We ran r2SCAN with the coupling to phonons on Ir₄Si₅ in P2₁/m and found that its r2SCAN Sommerfeld coefficient is 3.82 mJ/(mol K²).

We ran DFT-r2SCAN on a (001)-oriented surface of CoPt in Pmma and found that its work function Φ is 5.10 eV.

When the (001) surface of InGaS2 in Pnma is calculated with r2SCAN+rVV10, the surface energy per unit area is 0.58 J m-2.

We ran DFT-r2SCAN on Sc₂(CN₂)₃ in R3̄c and found that its high-frequency dielectric constant is 4.32, its lowest zone-centre optical mode frequency is 76 cm⁻¹ and its highest Γ-point phonon frequency including LO–TO splitting is 2275 cm⁻¹.

When a (202̄1)-oriented surface of NaTiS₂ in P6₃/mmc is calculated with DFT-r2SCAN, the surface energy per unit area is 0.54 J m-2.

We ran phonons at Γ and the response to a field (r2SCAN+rVV10) on CsCu₂VTe₄ in C2 (temperature: 600, bands: hse06, carriers: holes, doping: 19) and found that its εs (AMSET input) is 10.5 and its effective polar optical phonon energy is 9 meV.

When Bi₂OF₄ in R3̄m is calculated with HSE06+D3, the magnetic moment per atom is 0.00 μB per atom.

We ran DFT-r2SCAN on Dy₂O₂S in P3̄m1 and found that its lattice thermal conductivity along the most conductive direction at 300 K (BTE, r2SCAN) is 17.79 W/(m K).

We ran r2SCAN, with independent particles on Ni₂MnS₃ in Imm2 and found that its optical constant k of the film at 193 nm is 1.09 and its film RI at 193 nm is 2.00.

We ran DFT-HSE06 on Zn₂SnGeN₄ in I4̄2m and found that its calculated bandgap energy is 1.78 eV.

We ran r2SCAN+U on PbCu2O2 in C2/c (temperature: 300) and found that its lattice thermal conductivity along the most conductive direction at 300 K (BTE, r2SCAN+U) is 3.19 W/(m K), its κl,avg (300 K, isotopically pure, BTE, r²SCAN+U) is 2.69 W/(m K), its four-phonon contribution to the total scattering rate of heat-carrying phonons at 300 K (BTE, r2SCAN+U) is 24.0 %, its MFP above which phonons contribute half of κL at 300 K from the Boltzmann transport equation with r²SCAN+U is 22.0 nm, its a-axis lattice thermal conductivity κ_lat at 300 K (r2SCAN+U, phonon BTE) is 3.08 W/(m K) and its b-axis κL at 300 K from the phonon BTE with r2SCAN+U is 2.35 W/(m K).

When NbGe in Cmcm is calculated with DFT-r2SCAN, the shear elastic modulus is 53 GPa and the Young's modulus of elasticity is 143 GPa.

We ran isotropic Eliashberg theory in PBEsol on HfZr₂TiPt₄ in P1 and found that its isotropic Eliashberg Tc is 0.0 K.

We ran DD-r2SCANH with spin-orbit coupling on Li₅NbO₅ in C2/m and found that its calculated bandgap energy is 5.95 eV.

When ZrSn₃O₈ in P2 is calculated with DFT-r2SCAN, the κph,a (300 K, r2SCAN BTE) is 16.36 W/(m K), the b-axis κl at T = 300 K obtained by solving the BTE with the r²SCAN functional is 13.35 W/(m K), the κph ∥ c (300 K, BTE, r2SCAN) is 17.40 W/(m K), the r2SCAN BTE mean free path Λ50 at 50% thermal conductivity accumulation at 300 K is 70.3 nm, the Tr(κL)/3 of the isotopically pure material at 300 K (BTE, r2SCAN functional) is 16.05 W/(m K) and the fractional four-phonon contribution to the inverse lifetime of heat-carrying phonons at 300 K from Boltzmann transport theory at the r2SCAN level is 2.0 %.

When Li2Sn2S3 in R-3m is calculated with r2SCAN+rVV10, the magnetic moment per atom is 0.00 μB per atom.

We ran DFT-r2SCAN on Mg₃GaN₃ in R3m and found that its shear elastic modulus is 81 GPa and its Young's modulus of elasticity is 201 GPa.

When a (101̄0)-oriented surface of Ta₂N in P3̄1m is calculated with DFT-r2SCAN, the work function Φ is 3.42 eV.

When M-Nb₂O₅ in I4/mmm is calculated with DFT-r2SCAN, the density is 4.44 g cm⁻³, the decomposition energy ΔEd (compound minus competing phases) is 16 meV per atom and the E_coh is 6.74 eV per atom. In experiments on it, the density is 4.4 g/cm³ (M, X-ray density). In experiments on Nb2O5 (phase not stated), the cohesive energy is 6.85 eV per atom (atomization enthalpy at 298 K, from measured heats, thermochemical cycle).

When MgSi10C10 in R3m is calculated with DFT-HSE06, the calculated minimum direct band gap is 3.53 eV, the density is 3.20 g cm⁻³ and the decomposition energy ΔEd (compound minus competing phases) is 27 meV per atom.

We ran r2SCAN+U on CuTa2O6 in P21/c and found that its bulk modulus B is 196 GPa.

When Cu₂ZnNiO₄ in P2/c is calculated with r2SCAN+U, the magnetic moment per atom is 0.00 μB per atom.

When a (112)-oriented surface of Cu₅GaTe₄ in I4̄2m is calculated with r2SCAN+rVV10, the surface energy per unit area is 0.22 J m-2.

When ScZrN₂ in P4₂/mmc is calculated with DFT-r2SCAN, the bulk modulus B is 241 GPa.

We ran Boltzmann transport at a constant relaxation time (r2SCAN's bands fitted to HSE06's, with spin-orbit coupling) on Au₃NbTe₄ in P4̄3m (temperature: 900, bands: hse06, doping: 19) and found that its Seebeck coefficient at 900 K and an electron concentration of 10¹⁹ cm⁻³ in the constant relaxation time approximation is -622 μV/K, its transport effective mass at an electron density of 10¹⁹ cm⁻³ and 900 K is 2.69 m₀, its n-type complexity factor Nv*K* at 900 K and n = 10¹⁹ cm⁻³ is 2.0, its (S²σ)_max for electron doping (CRTA, τ = 10 fs, T = 900 K) is 49.7 μW/(cm K²), its n-type PF_max (best axis, 900 K, τ = 10 fs) is 49.7 μW/(cm K²) and its thermoelectric power factor (PF) anisotropy ratio, best/worst axis, with electron doping optimized for the best axis (T = 900 K) is 1.0.

When FeCo4Ni2CuB4 in Pm is calculated with DFT-r2SCAN, the largest local moment is 2.52 μB, the volume magnetization μ0M is 0.00 T, the absolute spin polarisation at the Fermi level is 0.00 % and the E(lowest non-FM order) − E(FM) is -16 meV per magnetic atom.

We ran r2SCAN+U on CrTiSbO₆ in P2/c and found that its density is 5.66 g cm⁻³ and its decomposition energy ΔEd (compound minus competing phases) is 62 meV per atom.

When Mo₁₀Re₃Al in P4/mmm is calculated with DFT-r2SCAN, the mean atomic volume is 15.3 Å3/atom.

When YC in C2/m is calculated with r2SCAN+rVV10, the mean atomic volume is 17.9 Å3/atom.

We ran DFT-r2SCAN on RbZnIn₂P₃ in P4₂/mmc and found that its mean atomic volume is 26.1 Å3/atom.

We ran DD-r2SCANH with spin-orbit coupling on AgAl₂SbTe₂ in I4̄m2 and found that its calculated bandgap energy is 1.42 eV.

We ran Boltzmann equation in the hybrid HSE06 on BaTcO3 in Pm-3m (temperature: 300) (remark: without scattering by spins) and found that its directionally averaged HSE06 κL at 300 K is 12.2 W/(m K), its LTC in the most thermally resistive direction at 300 K from the phonon Boltzmann equation at the HSE06 level is 12.22 W/(m K) and its ratio of maximum to minimum directional lattice thermal conductivity at 300 K from the Boltzmann transport equation with HSE06 is 1.00.